Simulation summary

According to r2SCAN, HfTiNb14 (Cmmm) has a reflectivity at 450 nm of 53 %, a reflectivity at 550 nm of 52 %, a reflectivity at 633 nm of 57 % and a reflectivity at 650 nm of 59 %.
At the r2SCAN level, GaZn11La (C2/m, #12) shows a reflectivity at 450 nm of 73 %, a reflectivity at 550 nm of 75 %, a reflectivity at 633 nm of 73 % and a reflectivity at 650 nm of 73 %.
At the r2SCAN level, HfLaB4 (P6/mmm, #191) shows a reflectivity at 450 nm of 48 %, a reflectivity at 550 nm of 51 %, a reflectivity at 633 nm of 48 % and a reflectivity at 650 nm of 47 %.
According to r2SCAN, Sr3Mg4Si4 (Immm) has a reflectivity at 450 nm of 59 %, a reflectivity at 550 nm of 53 %, a reflectivity at 633 nm of 49 % and a reflectivity at 650 nm of 49 %.
At the r2SCAN level, CaRh2In3 (Cmcm) shows a reflectivity at 450 nm of 42 %, a reflectivity at 550 nm of 48 %, a reflectivity at 633 nm of 54 % and a reflectivity at 650 nm of 54 %.
At the r2SCAN level, Ga4Ru3Ni (Pmmm, #47) shows a reflectivity at 450 nm of 45 %, a reflectivity at 550 nm of 47 %, a reflectivity at 633 nm of 46 % and a reflectivity at 650 nm of 47 %.
At the r2SCAN level, Fe4HfSc (F-43m, #216) shows a reflectivity at 450 nm of 56 %, a reflectivity at 550 nm of 59 %, a reflectivity at 633 nm of 62 % and a reflectivity at 650 nm of 61 %.
At the r2SCAN level, nickel monogermanide (P6/mmm, #191) shows a reflectivity at 450 nm of 43 %, a reflectivity at 550 nm of 55 %, a reflectivity at 633 nm of 63 % and a reflectivity at 650 nm of 64 %.
At the r2SCAN level, NbTa2Ti3C6 (C2/m, #12) shows a reflectivity at 450 nm of 40 %, a reflectivity at 550 nm of 32 %, a reflectivity at 633 nm of 31 % and a reflectivity at 650 nm of 32 %.
According to r2SCAN, Rh3H8 (Pm-3m, #221) has a reflectivity at 450 nm of 42 %, a reflectivity at 550 nm of 51 %, a reflectivity at 633 nm of 57 % and a reflectivity at 650 nm of 62 %.
At the r2SCAN level, Ni4Co3W (I4/mmm, #139) shows a reflectivity at 450 nm of 65 %, a reflectivity at 550 nm of 66 %, a reflectivity at 633 nm of 68 % and a reflectivity at 650 nm of 68 %.
According to r2SCAN, Sc6P2S3 (C2/m, #12) has a reflectivity at 450 nm of 26 %, a reflectivity at 550 nm of 34 %, a reflectivity at 633 nm of 52 % and a reflectivity at 650 nm of 54 %.